Calculated properties

HSE06 run on CuBC4N4 in P-43m, #215, (111)-plane biaxial strain: -2.4% finished: theoretical band gap E_g = 4.79 eV
HSE12 run on Ru3Zn in P-6m2 finished: theoretical band gap E_g = 0.00 eV